Computed values

Formula	System	Method	Remark	net number of Ni atoms deposited per unit area per cycle at 100 °C [atoms/nm²]	net number of Si atoms deposited per unit area per cycle at 100 °C [atoms/nm²]
three-step thermal ALD of NiSi on Ni/Si-terminated NiSi(111) (Ni(EtCp)2 pulse, then SiHCl3, then H2)	doses: 10 Pa for 2 s then 100 Pa for 10 s then 100 Pa for 10 s, with 5 s purges	a mean-field microkinetic model on r2SCAN+rVV10//rev-vdW-DF2 (worse than guessing on published processes)	this model missed its lab check; growth from the precursor alone may be false; the model has no sink for the precursor's carbon, so any that stays limits growth; no growth of NiSi; that may be false, as this functional puts deposition too far uphill	0.00	0.00